Computed values

compound	symmetry	case	functional	result
LiMgPdSn-type TiFeCoAl	-	temperature: 300	GGA-PBEsol	τ_4ph⁻¹/τ_tot⁻¹ of heat-carrying modes (300 K, BTE, PBEsol) 6.0 %; mean free path at which the normalised cumulative κ_ph reaches 0.5 at room temperature in PBEsol BTE calculations 46.6 nm
hexagonal antiperovskite Ba₃BiN	-	temperature: 600, bands: hse06, carriers: holes, doping: 19	AMSET without the carriers' screening of phonons (r²SCAN's bands fitted to HSE06's, without spin-orbit coupling)	p-type carrier mobility at 600 K computed with AMSET 15 cm²/Vs; hole mobility μ_h at 600 K along the second-highest-mobility axis (AMSET) 14 cm²/Vs; POP share of the total hole scattering rate at 600 K (pure crystal) 98 %; Fröhlich scattering rate for holes in the pristine material at 600 K 238.6 per ps; AMSET carrier mobility at a p-type doping level of 10¹⁹ cm⁻³ and T = 600 K 14 cm²/Vs; σ (p = 10¹⁹ cm⁻³, 600 K, AMSET) 23 S/cm
vanadium dioxide(M1)	-	-	Meep, on r²SCAN+U with the gap of HSE06	WGP extinction ratio at 193 nm 26.6 dB; wire grid polarizer transmission (193 nm) 28 %
Sc₂ZnN	P6₃/mmc, no. 194	wavelength: 633, thickness: 10	GGA-PBEsol	plasma energy (minimum over polarisation directions) 2.28 eV; intermediate-to-maximum principal plasma frequency ratio 1; energy width ΔE of the transparent range above the lowest plasmon resonance 0.00 eV; R(633 nm) 38 %; localized surface plasmon resonance quality factor −ε_1/ε_2 at 633 nm 0.01; L* 67